Relaxed structures from a DFT study of SiH3 adsorbed on Ru(0001) precovered with 1.3 hfac per nm²

They can include metastable forms and reference structures, such as a clean host or a free molecule. Learned potentials proposed many of the starting structures, and made any amorphous part.

A slab (C10F12H5O4Ru100Si), relaxed in rev-vdW-DF2 with the first 50 atoms held:
132
Lattice="13.5531 0 0 -6.7765 11.7373 0 0 0 25" pbc="T T F"
Ru 0 1.565 6
Ru 2.711 1.565 6
Ru 5.421 1.565 6
Ru 8.132 1.565 6
Ru 10.842 1.565 6
Ru -1.355 3.912 6
Ru 1.355 3.912 6
Ru 4.066 3.912 6
Ru 6.777 3.912 6
Ru 9.487 3.912 6
Ru -2.711 6.26 6
Ru 0 6.26 6
Ru 2.711 6.26 6
Ru 5.421 6.26 6
Ru 8.132 6.26 6
Ru -4.066 8.607 6
Ru -1.355 8.607 6
Ru 1.355 8.607 6
Ru 4.066 8.607 6
Ru 6.776 8.607 6
Ru -5.421 10.955 6
Ru -2.711 10.955 6
Ru 0 10.955 6
Ru 2.711 10.955 6
Ru 5.421 10.955 6
Ru 1.355 0.782 8.138
Ru 4.066 0.782 8.138
Ru 6.777 0.782 8.138
Ru 9.487 0.782 8.138
Ru 12.198 0.782 8.138
Ru 0 3.13 8.138
Ru 2.711 3.13 8.138
Ru 5.421 3.13 8.138
Ru 8.132 3.13 8.138
Ru 10.843 3.13 8.138
Ru -1.355 5.477 8.138
Ru 1.355 5.477 8.138
Ru 4.066 5.477 8.138
Ru 6.777 5.477 8.138
Ru 9.487 5.477 8.138
Ru -2.711 7.825 8.138
Ru 0 7.825 8.138
Ru 2.711 7.825 8.138
Ru 5.421 7.825 8.138
Ru 8.132 7.825 8.138
Ru -4.066 10.172 8.138
Ru -1.355 10.172 8.138
Ru 1.355 10.172 8.138
Ru 4.066 10.172 8.138
Ru 6.777 10.172 8.138
Ru -2.694 6.254 10.25
Ru -2.712 10.946 10.246
Ru -5.411 10.975 10.243
Ru 0.028 1.567 10.251
Ru 2.724 1.579 10.278
Ru 5.424 1.563 10.268
Ru 8.134 1.566 10.301
Ru 10.865 1.564 10.284
Ru -1.353 3.91 10.262
Ru 1.353 3.923 10.281
Ru 4.073 3.922 10.281
Ru 6.778 3.92 10.283
Ru 9.498 3.91 10.285
Ru 0.003 6.263 10.268
Ru 2.723 6.263 10.28
Ru 5.422 6.261 10.284
Ru 8.133 6.266 10.275
Ru -4.075 8.603 10.264
Ru -1.344 8.607 10.282
Ru 1.37 8.612 10.287
Ru 4.071 8.601 10.277
Ru 6.773 8.614 10.282
Ru -0.007 10.962 10.275
Ru 2.707 10.95 10.281
Ru 5.411 10.954 10.256
Ru 1.389 0.798 12.317
Ru 9.563 0.766 12.341
Ru 0.018 3.146 12.331
Ru 8.169 3.139 12.323
Ru 10.862 3.133 12.335
Ru 2.689 3.16 12.33
Ru 1.363 5.479 12.343
Ru 4.068 5.474 12.335
Ru 6.753 5.492 12.33
Ru 0.025 7.803 12.334
Ru 2.673 7.802 12.333
Ru 8.111 7.833 12.325
Ru -4.093 10.175 12.308
Ru 1.315 10.197 12.347
Ru 4.018 0.771 12.385
Ru 12.244 0.809 12.374
Ru 5.454 3.129 12.367
Ru -1.264 5.427 12.382
Ru 9.421 5.446 12.412
Ru -2.729 7.883 12.395
Ru 5.401 7.854 12.372
Ru -1.381 10.148 12.398
Ru 6.807 10.184 12.356
Ru 6.84 0.816 12.452
Ru 4.007 10.129 12.456
O 5.897 1.929 14.084
H 9.184 5.442 14.081
Si -2.65 6.21 14.113
H -2.922 8.032 14.062
O 5.029 9.079 14.123
O 0.553 11.239 14.078
O 3.593 11.543 14.114
C 4.767 1.154 14.335
C 11.598 0.381 14.375
C 6.15 9.862 14.356
C -0.669 10.64 14.364
C -1.881 11.443 14.449
C 6.024 11.309 14.46
H 0.09 0.066 14.95
F 10.602 2.473 15.03
F 7.509 7.973 14.984
H -2.705 10.956 14.975
F 3.474 3.05 15.063
F 0.291 8.556 15.113
C 11.504 1.508 15.399
C 3.866 1.788 15.394
C 7.099 9.227 15.366
C -0.499 9.607 15.48
F -5.33 9.966 15.549
F 2.739 1.059 15.6
F -0.861 2.128 15.59
H -2.63 6.198 15.605
F -1.682 9.089 15.893
F 11.088 1.039 16.596
F 4.509 1.882 16.58
F 6.51 9.079 16.571
F 0.089 10.176 16.554

A slab (C10F12H5O4Ru100Si), relaxed in rev-vdW-DF2 with the first 50 atoms held:
132
Lattice="13.5531 0 0 -6.7765 11.7373 0 0 0 25" pbc="T T F"
Ru 0 1.565 6
Ru 2.711 1.565 6
Ru 5.421 1.565 6
Ru 8.132 1.565 6
Ru 10.842 1.565 6
Ru -1.355 3.912 6
Ru 1.355 3.912 6
Ru 4.066 3.912 6
Ru 6.777 3.912 6
Ru 9.487 3.912 6
Ru -2.711 6.26 6
Ru 0 6.26 6
Ru 2.711 6.26 6
Ru 5.421 6.26 6
Ru 8.132 6.26 6
Ru -4.066 8.607 6
Ru -1.355 8.607 6
Ru 1.355 8.607 6
Ru 4.066 8.607 6
Ru 6.776 8.607 6
Ru -5.421 10.955 6
Ru -2.711 10.955 6
Ru 0 10.955 6
Ru 2.711 10.955 6
Ru 5.421 10.955 6
Ru 1.355 0.782 8.138
Ru 4.066 0.782 8.138
Ru 6.777 0.782 8.138
Ru 9.487 0.782 8.138
Ru 12.198 0.782 8.138
Ru 0 3.13 8.138
Ru 2.711 3.13 8.138
Ru 5.421 3.13 8.138
Ru 8.132 3.13 8.138
Ru 10.843 3.13 8.138
Ru -1.355 5.477 8.138
Ru 1.355 5.477 8.138
Ru 4.066 5.477 8.138
Ru 6.777 5.477 8.138
Ru 9.487 5.477 8.138
Ru -2.711 7.825 8.138
Ru 0 7.825 8.138
Ru 2.711 7.825 8.138
Ru 5.421 7.825 8.138
Ru 8.132 7.825 8.138
Ru -4.066 10.172 8.138
Ru -1.355 10.172 8.138
Ru 1.355 10.172 8.138
Ru 4.066 10.172 8.138
Ru 6.777 10.172 8.138
Ru -2.69 6.246 10.249
Ru 4.056 8.607 10.248
Ru -0.005 1.558 10.282
Ru 2.726 1.571 10.265
Ru 5.419 1.566 10.271
Ru 8.124 1.561 10.295
Ru 10.846 1.563 10.28
Ru -1.37 3.915 10.271
Ru 1.353 3.911 10.267
Ru 4.072 3.923 10.254
Ru 6.782 3.905 10.277
Ru 9.5 3.907 10.288
Ru -0.001 6.262 10.258
Ru 2.711 6.257 10.263
Ru 5.43 6.26 10.273
Ru 8.136 6.268 10.284
Ru -4.073 8.585 10.284
Ru -1.347 8.6 10.275
Ru 1.353 8.612 10.269
Ru 6.772 8.617 10.272
Ru -5.429 10.965 10.291
Ru -2.7 10.955 10.27
Ru 0.011 10.962 10.292
Ru 2.712 10.96 10.272
Ru 5.417 10.953 10.269
Ru 1.434 0.815 12.335
Ru 9.457 0.794 12.332
Ru -0.019 3.146 12.328
Ru 8.159 3.126 12.337
Ru 10.861 3.087 12.337
Ru 1.359 5.482 12.328
Ru 4.056 5.518 12.323
Ru 6.759 5.459 12.328
Ru 0.028 7.827 12.332
Ru 2.674 7.802 12.317
Ru -1.325 10.129 12.32
Ru -4.028 10.155 12.301
Ru 1.355 10.152 12.335
Ru 6.767 0.756 12.367
Ru 12.238 0.78 12.355
Ru 2.703 3.194 12.378
Ru 5.441 3.193 12.416
Ru -1.268 5.43 12.385
Ru 9.43 5.448 12.397
Ru 5.379 7.792 12.383
Ru -2.706 7.879 12.412
Ru 8.076 7.878 12.353
Ru 4.004 10.163 12.398
Ru 6.84 10.2 12.446
Ru 4.073 0.7 12.455
O 5.474 0.93 14.068
O 2.661 0.976 14.088
H 9.241 5.416 14.074
Si -2.654 6.211 14.121
H -2.857 8.074 14.081
O 7.3 8.901 14.097
O 5.916 11.338 14.074
C 2.777 2.344 14.33
C 6.058 8.313 14.34
C 4.774 10.59 14.337
C 5.398 2.29 14.355
C 4.859 9.142 14.431
C 4.102 2.947 14.452
F 10.261 0.767 15.029
F 0.483 2.525 15.032
H 4.118 3.898 14.989
H 4.031 8.67 14.964
F 7.702 2.472 15.052
F 7.172 6.395 15.22
C 6.403 2.658 15.444
C 1.772 2.808 15.384
C 6.165 7.273 15.449
C 3.89 11.251 15.393
F 1.845 4.143 15.602
H -2.63 6.2 15.613
F 5.016 6.563 15.596
F 2.772 10.529 15.641
F 6.287 3.943 15.832
F 6.222 1.878 16.534
F 1.992 2.188 16.565
F 6.425 7.864 16.641
F 4.559 11.388 16.559

A slab (C10F12H5O4Ru100Si), relaxed in rev-vdW-DF2 with the first 50 atoms held:
132
Lattice="13.5531 0 0 -6.7765 11.7373 0 0 0 25" pbc="T T F"
Ru 0 1.565 6
Ru 2.711 1.565 6
Ru 5.421 1.565 6
Ru 8.132 1.565 6
Ru 10.842 1.565 6
Ru -1.355 3.912 6
Ru 1.355 3.912 6
Ru 4.066 3.912 6
Ru 6.777 3.912 6
Ru 9.487 3.912 6
Ru -2.711 6.26 6
Ru 0 6.26 6
Ru 2.711 6.26 6
Ru 5.421 6.26 6
Ru 8.132 6.26 6
Ru -4.066 8.607 6
Ru -1.355 8.607 6
Ru 1.355 8.607 6
Ru 4.066 8.607 6
Ru 6.776 8.607 6
Ru -5.421 10.955 6
Ru -2.711 10.955 6
Ru 0 10.955 6
Ru 2.711 10.955 6
Ru 5.421 10.955 6
Ru 1.355 0.782 8.138
Ru 4.066 0.782 8.138
Ru 6.777 0.782 8.138
Ru 9.487 0.782 8.138
Ru 12.198 0.782 8.138
Ru 0 3.13 8.138
Ru 2.711 3.13 8.138
Ru 5.421 3.13 8.138
Ru 8.132 3.13 8.138
Ru 10.843 3.13 8.138
Ru -1.355 5.477 8.138
Ru 1.355 5.477 8.138
Ru 4.066 5.477 8.138
Ru 6.777 5.477 8.138
Ru 9.487 5.477 8.138
Ru -2.711 7.825 8.138
Ru 0 7.825 8.138
Ru 2.711 7.825 8.138
Ru 5.421 7.825 8.138
Ru 8.132 7.825 8.138
Ru -4.066 10.172 8.138
Ru -1.355 10.172 8.138
Ru 1.355 10.172 8.138
Ru 4.066 10.172 8.138
Ru 6.777 10.172 8.138
Ru 6.779 3.914 10.244
Ru 5.42 10.964 10.246
Ru 0.007 1.558 10.273
Ru 2.707 1.555 10.282
Ru 5.421 1.559 10.267
Ru 8.121 1.563 10.281
Ru 10.838 1.556 10.277
Ru -1.358 3.908 10.268
Ru 1.349 3.91 10.277
Ru 4.059 3.902 10.274
Ru 9.49 3.897 10.281
Ru -2.693 6.244 10.251
Ru -0.002 6.257 10.253
Ru 2.711 6.259 10.284
Ru 5.411 6.261 10.274
Ru 8.141 6.275 10.269
Ru -4.071 8.595 10.278
Ru -1.347 8.596 10.277
Ru 1.361 8.588 10.283
Ru 4.068 8.606 10.27
Ru 6.766 8.607 10.268
Ru -5.419 10.955 10.274
Ru -2.711 10.957 10.284
Ru -0.009 10.953 10.298
Ru 2.712 10.954 10.283
Ru 1.354 0.783 12.335
Ru 12.193 0.816 12.321
Ru 0.003 3.117 12.335
Ru 2.676 3.137 12.33
Ru 10.87 3.116 12.331
Ru 4.064 5.428 12.322
Ru 1.349 5.457 12.333
Ru 6.767 5.453 12.298
Ru 0.034 7.807 12.333
Ru 8.054 7.842 12.342
Ru -1.345 10.113 12.326
Ru 1.333 10.116 12.323
Ru -4.059 10.187 12.328
Ru 4.081 0.753 12.367
Ru 9.457 0.768 12.357
Ru 5.4 3.176 12.394
Ru 8.139 3.151 12.398
Ru -1.27 5.421 12.386
Ru 9.431 5.455 12.391
Ru 2.727 7.784 12.37
Ru -2.719 7.873 12.391
Ru 4.055 10.213 12.389
Ru 6.783 10.234 12.379
Ru 6.776 0.692 12.454
Ru 5.425 7.743 12.465
O 8.159 0.929 14.076
O 5.347 0.953 14.082
H 9.183 5.586 14.054
Si -2.643 6.216 14.12
H -2.812 8.026 14.075
O 4.007 7.995 14.08
O 6.837 8.037 14.108
C 5.448 2.317 14.339
C 4.092 9.361 14.342
C 6.714 9.407 14.341
C 8.07 2.29 14.36
C 6.765 2.935 14.447
C 5.391 10.01 14.443
H 6.774 3.89 14.975
F -4.549 9.648 15.043
F 1.774 9.657 14.963
H 5.373 10.97 14.963
F 3.162 2.468 15.076
F 10.347 2.456 15.137
C 4.451 2.768 15.405
C 3.072 9.791 15.396
C 7.705 9.894 15.395
C 9.042 2.659 15.481
F 4.511 4.104 15.62
H -2.629 6.196 15.611
F -5.953 11.224 15.619
F 3.234 11.077 15.764
F 8.927 3.953 15.862
F 3.177 9.024 16.503
F 8.806 1.897 16.573
F 4.701 2.152 16.584
F 7.506 9.261 16.574

A slab (C10F12H5O4Ru100Si), relaxed in rev-vdW-DF2 with the first 50 atoms held:
132
Lattice="13.5531 0 0 -6.7765 11.7373 0 0 0 25" pbc="T T F"
Ru 0 1.565 6
Ru 2.711 1.565 6
Ru 5.421 1.565 6
Ru 8.132 1.565 6
Ru 10.842 1.565 6
Ru -1.355 3.912 6
Ru 1.355 3.912 6
Ru 4.066 3.912 6
Ru 6.777 3.912 6
Ru 9.487 3.912 6
Ru -2.711 6.26 6
Ru 0 6.26 6
Ru 2.711 6.26 6
Ru 5.421 6.26 6
Ru 8.132 6.26 6
Ru -4.066 8.607 6
Ru -1.355 8.607 6
Ru 1.355 8.607 6
Ru 4.066 8.607 6
Ru 6.776 8.607 6
Ru -5.421 10.955 6
Ru -2.711 10.955 6
Ru 0 10.955 6
Ru 2.711 10.955 6
Ru 5.421 10.955 6
Ru 1.355 0.782 8.138
Ru 4.066 0.782 8.138
Ru 6.777 0.782 8.138
Ru 9.487 0.782 8.138
Ru 12.198 0.782 8.138
Ru 0 3.13 8.138
Ru 2.711 3.13 8.138
Ru 5.421 3.13 8.138
Ru 8.132 3.13 8.138
Ru 10.843 3.13 8.138
Ru -1.355 5.477 8.138
Ru 1.355 5.477 8.138
Ru 4.066 5.477 8.138
Ru 6.777 5.477 8.138
Ru 9.487 5.477 8.138
Ru -2.711 7.825 8.138
Ru 0 7.825 8.138
Ru 2.711 7.825 8.138
Ru 5.421 7.825 8.138
Ru 8.132 7.825 8.138
Ru -4.066 10.172 8.138
Ru -1.355 10.172 8.138
Ru 1.355 10.172 8.138
Ru 4.066 10.172 8.138
Ru 6.777 10.172 8.138
Ru -0.006 1.538 10.24
Ru 1.346 8.585 10.245
Ru -0.016 10.967 10.249
Ru 2.705 1.563 10.289
Ru 5.406 1.567 10.272
Ru 8.134 1.566 10.273
Ru 10.847 1.551 10.272
Ru -1.354 3.92 10.26
Ru 1.357 3.903 10.286
Ru 4.067 3.911 10.292
Ru 6.773 3.909 10.284
Ru 9.495 3.902 10.28
Ru 0.005 6.245 10.281
Ru 5.422 6.244 10.285
Ru -2.719 6.261 10.271
Ru 2.714 6.251 10.278
Ru 8.119 6.254 10.258
Ru -4.071 8.621 10.26
Ru -1.344 8.612 10.282
Ru 4.064 8.608 10.278
Ru 6.791 8.593 10.252
Ru -5.406 10.95 10.287
Ru 5.423 10.937 10.285
Ru -2.695 10.953 10.292
Ru 2.724 10.956 10.261
Ru 1.371 0.787 12.334
Ru 4.05 0.791 12.336
Ru 6.814 0.834 12.343
Ru 12.182 0.757 12.318
Ru 2.741 3.109 12.347
Ru 5.42 3.141 12.338
Ru 8.116 3.165 12.334
Ru 4.047 5.452 12.34
Ru 6.78 5.458 12.332
Ru 2.698 7.82 12.324
Ru -2.758 7.864 12.324
Ru -4.057 10.2 12.34
Ru 1.383 10.168 12.283
Ru 4.042 10.176 12.328
Ru 9.431 0.759 12.376
Ru 0.016 3.086 12.356
Ru 10.854 3.104 12.37
Ru -1.373 5.517 12.412
Ru 1.33 5.457 12.373
Ru 9.523 5.485 12.351
Ru 5.347 7.784 12.418
Ru 8.187 7.788 12.362
Ru 0 7.853 12.352
Ru 6.785 10.232 12.417
Ru -1.347 10.183 12.498
O 8.052 0.473 14.064
O -2.81 5.216 14.115
O 0.039 5.18 14.096
H 5.109 7.805 14.088
Si 6.821 8.561 14.122
H 6.644 10.427 14.089
O -0.254 8.09 14.326
C 1.088 10.818 14.278
C -0.088 3.828 14.353
C 10.846 3.866 14.377
C -1.412 3.222 14.459
C -0.942 9.226 14.517
C -0.364 10.533 14.498
F 8.51 3.509 14.89
F -2.904 7.94 14.937
H 12.131 2.248 14.953
H -0.919 11.319 15.026
F 2.201 3.648 15.072
F 3.347 10.688 15.087
C 0.912 3.341 15.399
C 9.798 3.385 15.377
C -2.157 8.992 15.409
C 2.042 10.358 15.379
F -2.983 10.06 15.504
F 0.852 1.997 15.572
H 6.855 8.544 15.614
F 2.012 9.028 15.582
F 9.965 2.094 15.719
F 9.835 4.126 16.503
F 0.674 3.917 16.599
F 1.759 10.96 16.561
F -1.775 8.659 16.658
